Simulation summary

the reaction TiI4* → TiI3* + I* on Al-terminated γ-TiAl(110) precovered with 8.8 CH3 per nm², 1.37 nm² cell
functional: rev-vdW-DF2
remark: the layer has a lower arrangement that the search missed; the surface itself rearranges; counts from the reactant's rearranged layer; the search may have missed a lower arrangement of the layer; may include a further rebuilding of the surface; the layer is metastable; DFT didn't follow the whole path
Ti-I distance in the transition state (breaking bond): 3.28 Å
magnitude of the transition state's imaginary frequency (rigid slab): 9 cm-1
net Bader charge on the adsorbate in the transition state: -0.41 e
zero-point correction to the forward barrier: -0.01 eV